Simulation summary

a shorted capacitor of wurtzite AlN (0001) between TiC(110) electrodes, 8 cation planes thick, rock-salt TiC strained to fit the film, single domain; r2SCAN+rVV10 (remark: not checked against measurements); bulk ⟨Δz⟩ (mean out-of-plane polar cation–anion offset): 0.59 Å
short-circuited Hf(0001)/wurtzite Al0.75Y0.25N(0001)/Hf(0001) capacitor, 8-cation-layer film, minority cations ordered in zigzag chains, hcp-Hf electrodes strained to the film lattice, monodomain; r2SCAN+rVV10 (remark: not checked against measurements); bulk ⟨Δz⟩ (mean out-of-plane polar cation–anion offset): 0.57 Å
wurtzite AlN(0001) thin-film capacitor with its top and bottom Pt(111) electrodes shorted together, 8 cation planes thick, fcc Pt strained to fit the film, single domain, with 1/3 F added for each outermost cation at its top interface, polarized away from the top interface; r2SCAN+rVV10 (remark: not checked against measurements); bulk ⟨Δz⟩ (mean out-of-plane polar cation–anion offset): 0.59 Å
short-circuited IrAl/PbZr0.5Ti0.5O3/IrAl (001) heterostructure with Ir-terminated IrAl and with PbZr0.5Ti0.5O3 in the tetragonal P4mm phase, 17 cation planes thick, ending in (Zr,Ti)O2, ordered alloy, CsCl-type IrAl strained to fit the film, abrupt single-domain model; r2SCAN+rVV10 (remark: not checked against measurements); bulk ⟨Δz⟩ (mean out-of-plane polar cation–anion offset): 0.42 Å
ferroelectric Pca2_1 Hf0.5Zr0.5O2(001) film sandwiched between N-terminated TiN(111) electrodes under short-circuit conditions, 8 cation planes thick, ordered alloy, rock-salt TiN strained to the film, abrupt single-domain model, polarization relative to cubic fluorite, 1/2 O removed per outermost cation at the top interface, polarized toward the top interface; r2SCAN+rVV10 (remark: not checked against measurements); bulk ⟨Δz⟩ (mean out-of-plane polar cation–anion offset): 0.29 Å
ferroelectric Pca2_1 Hf0.5Zr0.5O2(001) film sandwiched between W(110) electrodes under short-circuit conditions, 8 cation planes thick, ordered alloy, bcc W strained to fit the film, single domain, polarization counted from cubic fluorite, with Sn in place of all the outermost cations at its top interface, polarized toward the top interface; r2SCAN+rVV10 (remark: not checked against measurements); bulk ⟨Δz⟩ (mean out-of-plane polar cation–anion offset): 0.29 Å
ferroelectric Pca2_1 Hf0.5Zr0.5O2(001) film sandwiched between Ta-terminated TaN(111) electrodes under short-circuit conditions, 8-cation-plane film, ordered alloy, TaN (rock salt) strained in-plane to the film, abrupt interfaces, single domain, P referenced to cubic fluorite, top interface short of 1/2 O per outermost cation, P pointing away from the top interface; r2SCAN+rVV10 (remark: not checked against measurements); bulk ⟨Δz⟩ (mean out-of-plane polar cation–anion offset): 0.29 Å